Computed values

PBEsol (partly with r2SCAN force constants) + T-matrix and Boltzmann transport run on cubic BAs (F-43m, no. 216), tungsten in an interstitial position (W_i), neutral charge state, defect density 1×10²⁰ cm⁻³ (remark: the same calculation in r2SCAN missed its lab check; from a small supercell, whose images affect the defect strongly; the force constants are rough) finished: mean phonon-defect scattering rate from the force-constant change alone (1.5 THz) = 1.8 ns⁻¹, mean phonon-defect scattering rate from the force-constant change alone (2 THz) = 8.5 ns⁻¹, mean phonon-defect scattering rate from the force-constant change alone (3 THz) = 310 ns⁻¹, mean phonon-defect scattering rate from the force-constant change alone (4 THz) = 110 ns⁻¹, mean phonon-defect scattering rate from the force-constant change alone (6 THz) = 150 ns⁻¹, mean phonon-defect scattering rate from the force-constant change alone (8 THz) = 120 ns⁻¹
optB88-vdW//rev-vdW-DF2 run on an adlayer of atomic Si on Al/Cu-terminated θ-CuAl2(101), 1.41 nm² cell (remark: not checked against measurements; the surface itself rearranges; lies above a mixture of thinner and denser layers in rev-vdW-DF2) finished: mean formation energy per adsorbate (6.4 per nm², against SiH4(g) and H2(g)) = -0.04 eV, mean formation energy per adsorbate (8.5 per nm², against SiH4(g) and H2(g)) = 0.06 eV
HSE06 (partly with r2SCAN force constants) + T-matrix and Boltzmann transport run on bixbyite In2O3, bismuth substitutional on indium (Bi_In), 1 × 10²⁰ cm⁻³ defects in the +2 charge state on C2 indium sites, excluding phonon scattering by free carriers (remark: the same calculation in r2SCAN missed its lab check on dopants that give free carriers; the defect's scattering is probably a little low) finished: mean phonon-defect scattering rate (0.5 THz) = 0.019 ns⁻¹, mean phonon-defect scattering rate (1 THz) = 0.30 ns⁻¹, mean phonon-defect scattering rate (1.5 THz) = 1.6 ns⁻¹, mean phonon-defect scattering rate (2 THz) = 6.4 ns⁻¹, mean phonon-defect scattering rate (3 THz) = 44 ns⁻¹, mean phonon-defect scattering rate (4 THz) = 51 ns⁻¹
HSE06 on r2SCAN geometries run on amorphous In-Ga-Zn-O (In:Ga:Zn = 1:4:1), O atom (neighbours Ga at 1.89 Å (which has 4 O), Ga at 1.93 Å (4 O), Ga at 1.95 Å (4 O); 2.32 Å from the defect) at an O vacancy with one H 2.5 Å away (charge +1; as H on metal; the missing O was bonded to 3 Ga; the metals nearest to the vacant site are Ga at 1.8 Å, Ga at 2.2 Å, Ga at 2.3 Å, Zn at 2.8 Å and Ga at 3.1 Å) (remark: such values missed their lab check; a learned potential made the glass) finished: quadrupole coupling C_Q of ¹⁷O = 6.86 MHz, field-gradient asymmetry η = 0.17
hybrid DFT (HSE06) run on monoclinic ZrO2 (P21/c, no. 14), defect pair of a magnesium substitutional on zirconium and a germanium substitutional on zirconium (Mg_Zr–Ge_Zr), charge-state-specific ground-state geometry (remark: the pair may not be bound; its two charges lie on unlike sites or axes; not checked against measurements) finished: transition level above the valence band top at a hydrostatic volume change of -1.5% (-2/-4) = 4.256 eV, transition level above the valence band top at a hydrostatic volume change of +1.5% (-2/-4) = 4.002 eV, transition level above the valence band top at -2% biaxial strain in the (001) plane (-2/-4) = 4.541 eV, transition level above the valence band top at +2% biaxial strain in the (001) plane (-2/-4) = 3.789 eV, transition level above the valence band top at -1% strain under uniaxial stress along [100] (-2/-4) = 4.196 eV, transition level above the valence band top at +1% strain under uniaxial stress along [100] (-2/-4) = 4.037 eV
DFT (r2SCAN) run on amorphous In-Ga mixed oxide with a molar In-to-Ga ratio of 2:1, O atom (bonded to 2 In and 1 Ga at 1.81 to 2.17 Å), sample 6, generated by quenching, no defect introduced (remark: such values missed their lab check; a learned potential made the glass) finished: quadrupole coupling C_Q of ¹⁷O = 5.98 MHz, field-gradient asymmetry η = 0.05
DFT-PBEsol run on Ge(100)-(2×1), with one H on each dimer atom, band of the N-C stretch of CH3 bonded to N (mixed with the N-C stretch of CH2 bonded to C and N; C-C stretch of CH3 bonded to C; the higher in wavenumber of 2 such; 2 modes per cell) at the reacting site after the step Ge-H* + Hf(NEtMe)4 → Ge-Hf(NEtMe)3* + HNEtMe, 1.3 nm² cell (remark: not checked against measurements; the product may have lower forms; rough, from few k-points) finished: infrared intensity (per cell, summed over both in-plane directions) = 40 km/mol
PW6B95-D3(BJ) on a saddle from the learned potential OrbMol-v2 run on gas-phase ligand-exchange reaction RhF6 + Al(C2H5)3 → Rh(C2H5)F5 + Al(C2H5)2F (remark: not checked against measurements; DFT didn't confirm this saddle) finished: transition-state electronic energy relative to the separated reactants (quartet path) = -278.0 kJ/mol
DD-RSH-CAM run on Pb2ZrTiO6 (R3m, no. 160), tantalum in an interstitial position (Ta_i) (remark: the guest may have taken a host atom's site; this charge state isn't settled) finished: distance from the Ta atom to its nearest neighbour, O (charge +1) = 1.89 Å
hybrid DFT (HSE06) run on Al substituting for Ga near the a-Al2O3/a-InGaZnO4 interface, 2.2 Å into the amorphous InGaZnO4 from interface 1, at a site bonded to 5 O, Fermi level at the VBM of amorphous InGaZnO4, against fcc Al and α-Ga (remark: one site in one model; includes a wider rearrangement of the stack; a hybrid's energy for a metal is a doubtful reference; not checked against measurements) finished: formation energy (charge +2) = -5.65 eV, formation energy (charge +1) = -3.77 eV
B3LYP-D4/C-PCM run on second transition state in the aqueous cleavage of the Si-O bond of Si(OH)3-OSi(NH2)3 (a cluster model of silicon oxynitride) by HF with H3O⁺, 3 further explicit waters, etchant at 1 mol/L, its parts already together, associative path; at this point: Si-O breaks and H transfer finished: Si-O distance (bond to the leaving group) = 2.102 Å, magnitude of the imaginary frequency = 500 cm-1
r2SCAN+rVV10 run on niobium (110) surface, bare before adsorption, with 19.6 × 10¹⁴ H atoms/cm² adsorbed, lateral cell area of 0.92 nm² finished: number of broken back bonds in the cell = 0
HSE06 on r2SCAN geometries run on AlN (P63mc, no. 186), substitutional Sc on the Al site at a mixed-type threading dislocation with b = a + c, b = (1/3)⟨11-23⟩, u = [0001], gliding on (1-100), lowest-energy core of those found, linear defect density 1/(10.0 Å) (remark: not checked against measurements) finished: most stable charge state (at the core, Fermi level at mid-gap) = 0.00 e, most stable charge state (in the bulk, Fermi level at mid-gap) = 0.00 e, transition level above the bulk valence band (+2/0, at the core) = 1.51 eV, transition level above the bulk valence band (0/-1, at the core) = 3.81 eV, transition level above the bulk valence band (-1/-2, at the core) = 3.85 eV
ωB97M-V//ωB97X-D3(BJ) run on gaseous V(NtBu)H3, name: (tert-butylimido)trihydridovanadium (remark: not checked against measurements; unsure, as CCSD(T) disagrees) finished: anion vertical detachment energy = 2.26 eV
PBEsol (partly with r2SCAN force constants) + T-matrix and Boltzmann transport run on monoclinic Ga2O3, iridium substitutional on gallium (Ir_Ga), Ga(oct) site, charge state 0, directional average (remark: the same calculation in r2SCAN missed its lab check) finished: lattice thermal conductivity at 300 K (1e17 defects/cm³) = 17.0 W/(m K), lattice thermal conductivity at 300 K (1e18 defects/cm³) = 16.9 W/(m K), lattice thermal conductivity at 300 K (1e19 defects/cm³) = 16.8 W/(m K), lattice thermal conductivity at 300 K (1e20 defects/cm³) = 15.3 W/(m K), lattice thermal conductivity at 300 K (1e21 defects/cm³) = 9.68 W/(m K)
r2SCAN+rVV10 run on bare Cu(111) surface, reaction O2 → O* + O* (dissociative adsorption), 0.88 nm² slab cell finished: zero-point correction to the activation barrier (from the adsorbed state) = -0.04 eV, zero-point correction to the transition-state energy (relative to the separated reactants) = 0.00 eV, zero-point correction to the adsorption energy before reaction = 0.03 eV, zero-point correction to the reaction energy (from the separated reactants to the product) = 0.05 eV